First-principles data

Formula, Symmetry, Theory, Remark, Highest optical phonon frequency at Γ [1/cm]
Bi2Ni2LaBa, #164, HISS, without LO-TO splitting, 172